We ran PW91 on ordered Ta0.5Nb0.5Al3 (C2/m, monoclinic) and found that its electronic density of states near the Fermi level (within about 0.2 eV) is 0.135 states/eV per atom.
We ran DFT-PBEsol on an atomically thin sheet of LaNdBr4 (under an in-plane biaxial strain of +3%) and found that its electronic density of states near the Fermi level (within about 0.2 eV) is 0.977 states/eV per atom, its spin polarisation in the vicinity of the Fermi level is 77.68 %, its highest spin magnetic moment among all atomic sites is 3.445 Bohr magnetons, its strain energy is 15.73 meV per atom and its mean in-plane stress (σxx + σyy)/2 (negative in compression) is 1.863 N/m.
When WNbMo2 (P2/m) (on the lattice of TaNbMo2) is calculated with DFT-PBE, the electronic density of states near the Fermi level (within about 0.2 eV) is 0.462 states/eV per atom and the Fermi-surface average of vF is 7.276 10⁵ m/s.
When Ga4C (P-43m, cubic) is calculated with MS2, the electronic density of states near the Fermi level (within about 0.2 eV) is 0.316 states/eV per atom.
When Al3Pd3Sc2 (P-4m2, tetragonal) (biaxial ε∥ = +0.75%, (001) plane) is calculated with DFT (LDA), the electronic density of states near the Fermi level (within about 0.2 eV) is 0.758 states/eV per atom.
When NiMn2Fe (P4/mmm, tetragonal) (in the unit cell of FePt2Ni) is calculated with DFT-r2SCAN, the electronic density of states near the Fermi level (within about 0.2 eV) is 0.760 states/eV per atom, the Fermi-surface average of vF is 3.593 10⁵ m/s, the spin polarisation in the vicinity of the Fermi level is -60.10 % and the highest spin magnetic moment among all atomic sites is 3.704 Bohr magnetons.
We ran vdW-DF-cx on Ni3RuSiGe3 (Pm, monoclinic) and found that its electronic density of states near the Fermi level (within about 0.2 eV) is 0.301 states/eV per atom.
When MoTiS2Te2 (P-6m2, hexagonal) (biaxially strained by +1.5% in the (0001) plane, cell otherwise fixed) is calculated with DFT-r2SCAN, the electronic density of states near the Fermi level (within about 0.2 eV) is 0.662 states/eV per atom.